First-principles data

formula; space group; case; method; remark; work function [eV]
Cu₆Ag; Immm, No. 71; (100) face, thickness t = 3.9 Å; HSE06; doubtful; 4.26
LaScP; I4/mmm; (100) surface, 4.2 Å film; PBEsol; -; 2.86